Computed values

r2SCAN ΔSCF on r2SCAN+rVV10 geometries gives an N atom (bonded to 2 C and Hf, and to Ga of the surface; N-C 1.47 to 1.48 Å, N-Hf 2.52 Å, N-surface Ga 1.94 Å; one of 2 alike) of intact adsorbed Hf(NMe2)4 on pristine (010) facet of β-phase Ga2O3 (surface coverage 0.73 nm⁻²) (remark: not checked against measurements; the surface is metastable, as it has a lower form; partly dissociated, with a bond stretched by over 18%; a bond of the surface opens) a core-level N 1s binding-energy shift (relative to N bonded to 2 C and Hf in gaseous Hf(NMe2)4) of 1.45 eV, an initial-state part of the N 1s shift (relative to N bonded to 2 C and Hf in gaseous Hf(NMe2)4) of 2.54 eV and a final-state (screening) part of the N 1s shift (relative to N bonded to 2 C and Hf in gaseous Hf(NMe2)4) of -1.09 eV.